First-principles data

monoclinic CaN4H16B2 [C2/m, no. 12]; r2SCAN+rVV10; formation energy from the elements -0.3 eV/atom
Ba2MnTe3 [Pnma]; r2SCAN+rVV10; number of electrons in occupied 5p states per Te atom 5.3; VBM-referenced center of mass of the occupied Te 5p partial DOS -1.68 eV
rhombohedral Al3Pt4Sc [R-3m, no. 166]; r²SCAN; volume-normalised absorption cross-section of a small spherical particle in water over 400–700 nm 22 μm²/μm³; volume-normalised absorption cross-section of a small spherical particle in water over 700–1350 nm 3.9 μm²/μm³
rhombohedral GaMn [R-3m, no. 166]; r²SCAN (remark: metallic, and in good metals electrons carry most of the heat); bulk-to-shear modulus ratio 1.50; compressional wave velocity 4.69 km s⁻¹; transverse acoustic velocity 2.78 km s⁻¹; average sound velocity 3.08 km s⁻¹; T_Debye 376 K; κ_ph,min 0.96 W/m-K